Computed values

| crystal | symmetry | system | method | remark | result |
|---|---|---|---|---|---|
| zinc blende indium phosphide | - | P_In-Mg_In associate, charge 0, C1 symmetry, local vibrational mode: the 7th highest of 12 found about its light atoms, mostly of atoms other than the defect's P and Mg, in a phonon gap | r2SCAN | further local modes may be missing | fraction of the mode's kinetic energy on one P atom 2.31 Å from the defect P atom 0.45; fraction of the mode's kinetic energy on one P atom 2.30 Å from the defect P atom 0.18; fraction of the mode's kinetic energy on one P atom 2.25 Å from the defect P atom 0.15; fraction of the mode's kinetic energy on one P atom 2.61 Å from the defect P atom 0.07; kinetic energy fraction of the mode localized on an In atom near the defect 0.02 |
| zinc blende aluminum arsenide | - | O_As-O_As associate, charge +2, C2v symmetry, local vibrational mode: the 2nd highest of 10 found about its light atoms, shared by the defect's O and O | r2SCAN | further local modes may be missing | mode kinetic energy fraction on the second of the defect's two O atoms 0.34; mode kinetic energy fraction on one of the two defect O atoms 0.33; fraction of the mode's kinetic energy on one Al atom 1.90 Å from the defect O atom 0.23; KE(Al)/KE(mode) for Al at 1.94 Å from defect O (higher ratio of 2 such atoms) 0.02; proportion of the vibrational mode's kinetic energy carried by an Al neighbour 1.94 Å away from the O of the defect (lesser share of 2 such neighbours) 0.02; angle between ⟨111⟩ and the displacement of the other of the two O atoms in the defect 15 ° |
| m-zirconia | - | N_O-Mg_Zr associate, charge +3, at a 3-fold site of O, C1 symmetry, local vibrational mode: the 3rd highest of 3 | r2SCAN | - | fraction of the mode's kinetic energy on one O atom 1.27 Å from the defect N atom 0.43; fraction of the mode's kinetic energy on one O atom 1.26 Å from the defect N atom 0.42; kinetic energy distribution (KED) fraction for the N atom in the defect 0.14 |
| cubic Y2O3 | Ia-3 | Ge on Y's site next to interstitial O, charge +2, C1 symmetry, local vibrational mode: the only one found about its light atoms, mainly a stretch of O-O | r2SCAN | - | fraction of the mode's kinetic energy on one O atom 1.43 Å from the defect O atom 0.49; kinetic energy distribution (KED) fraction for the O atom in the defect 0.48; angle of the mode eigenvector to a ⟨110⟩ axis at the defect's oxygen atom 11 ° |
| HfSiO4 (hafnium silicate) | No. 141 | P_Si-P_Si associate, charge 0, C1 symmetry, local vibrational mode: the only one | r2SCAN | the structure may be metastable in r2SCAN; may lie within the host's longitudinal optical band | fraction of the mode's kinetic energy on the defect P atom that is closer to its nearest O 0.29; fraction of the mode's kinetic energy on one O atom 1.53 Å from the defect P atom 0.20; proportion of the vibrational mode's kinetic energy carried by an O neighbour 1.54 Å away from the P of the defect (greatest share of 3 such neighbours) 0.10; fraction of the mode's kinetic energy on an O atom 1.54 Å from the defect's P (2nd largest fraction among 3 such atoms) 0.08; KE(O)/KE(mode) for O at 1.54 Å from defect P (3rd highest ratio of 3 such atoms) 0.06; polar angle θ of the displacement relative to c (defect P with the smaller minimum P–O distance) 11 ° |
| wurtzite aluminum nitride | No. 186 | N_i-S_N associate, charge 0, Cs symmetry, local vibrational mode: the highest of 2, shared by the defect's S and N | r2SCAN | may lie within the host's longitudinal optical band | kinetic energy distribution (KED) fraction for the N atom in the defect 0.60; kinetic energy distribution (KED) fraction for the S atom in the defect 0.21; vibration angle of the defect's N atom with respect to the c-axis 40 ° |
| 3C-SiC | F-43m | O on C's site next to interstitial H, 3C polytype, charge +1, C2v symmetry, local vibrational mode: the highest of 3 | r2SCAN | - | kinetic energy distribution (KED) fraction for the H atom in the defect 0.97; angle of the mode eigenvector to a ⟨110⟩ axis at the defect's hydrogen atom 0 ° |
| zinc-blende GaAs | F-43m | As on Ga's site next to C on As's site, charge 0, C3v symmetry, local vibrational mode: the highest of 2, 2-fold degenerate | r2SCAN | - | kinetic energy distribution (KED) fraction for the C atom in the defect 0.93 |
| tetragonal germanium dioxide | - | Vac_O-N_O associate, charge +4, C1 but nearly Cs symmetry, local vibrational mode: the highest of 2, mainly a stretch of O-N | r2SCAN | - | kinetic energy distribution (KED) fraction for the N atom in the defect 0.52; fraction of the mode's kinetic energy on one O atom 1.31 Å from the defect N atom 0.48; vibration angle of the defect's N atom with respect to the c-axis 71 ° |
| hexagonal gallium nitride | - | Mg_Ga-In_Ga associate, charge -1, Cs symmetry, local vibrational mode: the 2nd highest of 3, in a phonon gap | r2SCAN | - | kinetic energy distribution (KED) fraction for the Mg atom in the defect 0.43; fraction of the mode's kinetic energy on a nearby Ga atom (largest contribution among 5 such atoms) 0.08; fraction of the mode's kinetic energy on a nearby Ga atom (2nd largest contribution among 5 such atoms) 0.07; fraction of the mode's kinetic energy on a nearby Ga atom (3rd largest contribution among 5 such atoms) 0.07; squared amplitude of the normalised mass-weighted eigenvector on a nearby Ga atom (4th largest value among 5 such atoms) 0.06; fraction of the mode's kinetic energy on one N atom 2.04 Å from the defect Mg atom 0.04 |
| BN (boron nitride) | No. 216 | H_i-Mg_B associate, charge -2, Cs symmetry, local vibrational mode: the 3rd highest of 3, a bend or wag of H across its bond to B | r2SCAN | - | kinetic energy distribution (KED) fraction for the H atom in the defect 0.92; angle of the mode eigenvector to a ⟨110⟩ axis at the defect's hydrogen atom 0 ° |
| cubic indium oxide | - | Si_In-Si_In associate, charge +2, C1 symmetry, local vibrational mode: the 5th highest of 8 found about its light atoms, mainly a stretch of O-Si | r2SCAN | further local modes may be missing | fraction of the mode's kinetic energy on one O atom 1.70 Å from the defect Si atom 0.63; modal KE fraction on the defect Si with the larger d_min(Si–O) 0.21; fraction of the mode's kinetic energy on one O atom 1.67 Å from the defect Si atom 0.04; angle of the motion from a ⟨111⟩ direction for the defect's Si with the longer distance to its nearest O 17 ° |
| rhombohedral lanthanum aluminate | - | H_i-H_i associate, charge 0, Ci symmetry, local vibrational mode: the 3rd highest of 5, mainly a rattling of the whole H2 molecule | r2SCAN | - | mode kinetic energy fraction on one of the two defect H atoms 0.50; mode kinetic energy fraction on the second of the defect's two H atoms 0.49; vibration angle from the c-axis for one of the two defect H atoms 60 ° |
| CuAu-I ordered InGaAs2 | - | H_i-Sn_In associate, In and Ga in alternate (001) planes (the real alloy is mostly random), charge 0, Cs symmetry, local vibrational mode: the highest of 3, mainly a stretch of Sn-H | r2SCAN | - | kinetic energy distribution (KED) fraction for the H atom in the defect 0.99; vibration angle of the defect's H atom with respect to the c-axis 59 ° |
| tetragonal strontium titanate | - | H_i-Vac_O associate, charge +1, Cs but nearly C2v symmetry, local vibrational mode: the 2nd highest of 3, a bend or wag of H across its bonds to Ti and Ti | r2SCAN | the perfect host has unstable modes in r2SCAN; the H fills the vacancy; may lie within the host's longitudinal optical band | kinetic energy distribution (KED) fraction for the H atom in the defect 0.94; vibration angle of the defect's H atom with respect to the c-axis 11 ° |
| hexagonal La2O3 | P-3m1 | N on O's site next to Si on La's site, charge +2, at a 4-fold site of O, C1 symmetry, local vibrational mode: the 5th highest of 5, shared by the defect's N and Si | r2SCAN | - | kinetic energy distribution (KED) fraction for the N atom in the defect 0.52; fraction of the mode's kinetic energy on one O atom 1.53 Å from the defect N atom 0.28; kinetic energy distribution (KED) fraction for the Si atom in the defect 0.14; fraction of the mode's kinetic energy on one O atom 1.65 Å from the defect Si atom 0.02; vibration angle of the defect's N atom with respect to the c-axis 87 ° |
| B4 zinc oxide | - | Na_Zn-Al_Zn associate, charge 0, C1 symmetry, local vibrational mode: the 7th highest of 7, in a phonon gap | r2SCAN | - | kinetic energy distribution (KED) fraction for the Al atom in the defect 0.28; fraction of the mode's kinetic energy on one O atom 1.80 Å from the defect Al atom 0.15; KE(O)/KE(mode) for O at 1.79 Å from defect Al (higher ratio of 2 such atoms) 0.08; proportion of the vibrational mode's kinetic energy carried by an O neighbour 1.79 Å away from the Al of the defect (lesser share of 2 such neighbours) 0.08; kinetic energy fraction of the mode localized on a Zn atom near the defect 0.06; kinetic energy fraction of the mode localized on a Na atom near the defect 0.03 |
| 2H-tungsten disulfide | - | C_S-C_S associate, 2H polytype, at the measured lattice, charge -1, D3h symmetry, local vibrational mode: the 5th highest of 5, mostly of atoms other than the defect's C and C, in a phonon gap | r2SCAN | - | kinetic energy fraction of the mode localised on the largest contributor of the 3 W neighbours at 2.03 Å from the defect C 0.27; 2nd largest fractional contribution to the mode kinetic energy among the 3 W neighbours 2.03 Å away from the C of the defect 0.27; 3rd largest fractional contribution to the mode kinetic energy among the 3 W neighbors 2.03 Å away from the C of the defect 0.25 |
| 2H-tungsten diselenide | - | H_i-Mo_W associate, 2H polytype, at the measured lattice, charge +1, Cs symmetry, local vibrational mode: the 2nd highest of 3 found about its light atoms | r2SCAN | - | kinetic energy distribution (KED) fraction for the H atom in the defect 1; vibration angle of the defect's H atom with respect to the c-axis 90 ° |
| alpha-alumina | No. 167 | Ge_Al-C_O associate, charge +1, C1 symmetry, local vibrational mode: the only one | r2SCAN | may lie within the host's longitudinal optical band | kinetic energy distribution (KED) fraction for the C atom in the defect 0.83; fraction of the mode's kinetic energy on a Ge atom 1.86 Å from the defect's C atom 0.05; fraction of the mode's kinetic energy on one Al atom 1.97 Å from the defect C atom 0.03; vibration angle of the defect's C atom with respect to the c-axis 53 ° |
| zinc blende gallium phosphide | No. 216 | H_i-Mg_Ga associate, charge 0, Cs symmetry, local vibrational mode: the highest of 6, mainly a stretch of P-H | r2SCAN | the cell may be too small | kinetic energy distribution (KED) fraction for the H atom in the defect 0.97; fraction of the mode's kinetic energy on a P atom 1.41 Å from the defect's H atom 0.03; angle of the mode eigenvector to a ⟨111⟩ axis at the defect's hydrogen atom 10 ° |
| HfZrO4 (HZO) | No. 7 | H_i-W_Hf associate, polar orthorhombic phase, Hf and Zr in alternate (001) planes, charge -2, C1 symmetry, local vibrational mode: the 3rd highest of 3 | r2SCAN | may lie within the host's longitudinal optical band | kinetic energy distribution (KED) fraction for the H atom in the defect 0.70; kinetic energy fraction of the mode localized on an O atom near the defect 0.12; fraction of the mode's kinetic energy on one O atom 2.12 Å from the defect H atom 0.02 |
| periclase (magnesium oxide) | - | C_O, charge +4, C3v symmetry, local vibrational mode: the highest of 2 | r2SCAN | - | kinetic energy distribution (KED) fraction for the C atom in the defect 0.73; proportion of the vibrational mode's kinetic energy carried by an O neighbour 1.47 Å away from the C of the defect (greatest share of 3 such neighbours) 0.08; fraction of the mode's kinetic energy on an O atom 1.47 Å from the defect's C (2nd largest fraction among 3 such atoms) 0.07; KE(O)/KE(mode) for O at 1.47 Å from defect C (3rd highest ratio of 3 such atoms) 0.07; angle of the mode eigenvector to a ⟨111⟩ axis at the defect's carbon atom 1 ° |
| zinc blende SiGe | No. 216 | F_i-Sn_Ge associate, an ordered alloy, charge -1, C3v symmetry, local vibrational mode: the 3rd highest of 3, 2-fold degenerate, in a phonon gap | r2SCAN | may depend on the cell's size and k-points | kinetic energy distribution (KED) fraction for the F atom in the defect 0.71; kinetic energy fraction of the mode localized on a Ge atom near the defect 0.04 |
| cubic diamond (carbon) | - | C_i-Al_C associate, charge -2, Cs symmetry, local vibrational mode: the 3rd highest of 5 found about its light atoms, mostly of atoms other than the defect's C | r2SCAN | the defect has a further local mode, which wasn't calculated | fraction of the mode's kinetic energy on one C atom 1.39 Å from the defect C atom 0.42; fraction of the mode's kinetic energy on a nearby C atom (largest contribution among 4 such atoms) 0.23; fraction of the mode's kinetic energy on a nearby C atom (2nd largest contribution among 4 such atoms) 0.15; fraction of the mode's kinetic energy on one C atom 1.32 Å from the defect C atom 0.09; fraction of the mode's kinetic energy on a nearby C atom (3rd largest contribution among 4 such atoms) 0.03; squared amplitude of the normalised mass-weighted eigenvector on a nearby C atom (4th largest value among 4 such atoms) 0.03 |
| zinc blende ZnTe | - | H_i, charge -1, C2v symmetry, local vibrational mode: the 3rd highest of 4, a bend or wag of H across its bonds to Zn and Zn | r2SCAN | - | kinetic energy distribution (KED) fraction for the H atom in the defect 0.99; angle of the mode eigenvector to a ⟨110⟩ axis at the defect's hydrogen atom 0 ° |